Calculated properties

harmonic transition-state theory on RPBE//rev-vdW-DF2 run on reaction Ti(N(CH3)2)(Cp)* → Ti(N(CH3)2)* + (Cp)* on Al-terminated Al3Ti(110) (remark: the program warned about an electronic state) finished: log10(k_f/s⁻¹) at 200 °C = -8.3, log10(k_f/s⁻¹) at 300 °C = -4.4, log10(k_f/s⁻¹) at 400 °C = -1.7, lg(k_rev/s⁻¹) at 300 °C, site-normalised, unit coverages = 6.0
harmonic transition-state theory on optB88-vdW//rev-vdW-DF2 run on reaction NH₃* + O* → NH₂* + OH* on the Mo(110) surface (remark: the same calculation in rev-vdW-DF2 missed its lab check on barriers; the barrier may be too low, as DFT didn't follow the whole path; a lower minimum lies just before the saddle) finished: base-10 logarithm of the per-site forward rate constant in s⁻¹ at 200 °C and unit coverages = 3.1, base-10 logarithm of the per-site forward rate constant in s⁻¹ at 300 °C and unit coverages = 4.7, base-10 logarithm of the per-site forward rate constant in s⁻¹ at 400 °C and unit coverages = 5.8